First-principles data

Ge7Si3 (R3m), +2.4% biaxial strain in the (11-20) plane, other dimensions held
functional: r2SCAN
minimum optical phonon frequency ω_min at the Γ point (imaginary modes negative): 54.95 cm-1

wurtzite MgSe (P63mc), +1.5% uniaxial strain along [1-100]
functional: PBEsol
minimum optical phonon frequency ω_min at the Γ point (imaginary modes negative): 54.17 cm-1